Calculated properties

the reaction Si2Cl6* → 2 SiCl3* on Si-terminated C54-TiSi2(111) precovered with 5.1 I per nm² (in-plane cell area 1.36 nm²) was studied in harmonic transition-state theory on optB88-vdW//rev-vdW-DF2 (remark: the same calculation in rev-vdW-DF2 missed its lab check on clean surfaces' barriers; the surface itself rearranges; the barrier may be too low, as DFT didn't follow the whole path; may be too fast, as any rise to the separated fragments isn't counted), where its log10 of the forward rate constant in s⁻¹ at 200 °C equals -9.7, its log10 of the forward rate constant in s⁻¹ at 300 °C equals -5.8, its log10 of the forward rate constant in s⁻¹ at 400 °C equals -3.0 and its log10 of the reactive sticking probability at 300 °C, assuming no blocking by the layer equals -17.1. Within HSE06-D3(BJ)//r²SCAN+rVV10, the reaction O-H* + O-VO(OiPr)2* → (O)2VO(OiPr)* + iPrOH (later ligand exchange; following O-H* + VO(OiPr)3 → O-VO(OiPr)2* + iPrOH; the grafted V is bonded to one O of the surface) on amorphous SiO2 with 4.1 OH per nm² (1.45 nm² cell) (remark: r2SCAN+rVV10 missed its lab check on barriers; one patch of a glass that a learned potential made) is found to have an Ea of 0.86 eV, an Ea,rev (from adsorbed products) of 0.25 eV and an overall barrier height, largest energy difference between any state and a later, higher one, counting desorption of 1.23 eV.